Calculated properties

K2TlPO4 (Imm2), (100) slab, thickness t = 11.3 Å
functional: GGA-PBEsol
surface energy: 0.31 J/m2

BaFeNiP2 (C2)
functional: r2SCAN+rVV10
density of states within about 0.4 eV of the Fermi level: 0.520 states/eV per atom
largest spin moment on one atom: 2.354 μB

Pd2AuSn4 (R-3m), (10-11) slab, thickness t = 11.2 Å
functional: optB86b-vdW
remark: doubtful: it includes the strain energy of another functional's geometry
surface energy: 0.82 J/m2

CsCrVCl6 (P312), (11-20) slab, thickness t = 12.4 Å
functional: PET-OMat-S (machine-learned potential)
surface energy: 0.20 J/m2

Ag6Cu3Al2In (C2/m)
functional: r2SCAN meta-GGA
volume: 15.7 Å³/atom

scheelite-type DyVO4, (001) slab, thickness t = 5.6 Å
functional: r2SCAN meta-GGA
remark: doubtful: the cell isn't fully relaxed
magnetic moment: 0.83 μB/atom

MnFe2CoPt2 (P4mm)
functional: MACE-MPA-0 (machine-learned potential)
remark: without LO-TO splitting
highest zone-center phonon: 230 cm-1

A15 Nb3In, In-site Al (Al_In), substituted fraction x = 1/8
functional: r2SCAN meta-GGA
substitution energy: -0.73 eV